DFT results

According to a search for surface states (r2SCAN), beryllium oxide (Fm-3m) (remark: a learned potential puts a cut that couldn't be used 0.48 J/m² lower; the crystal distorts in a learned potential) has a calculated intrusion of filled surface bands into the bulk gap of 0.20 eV.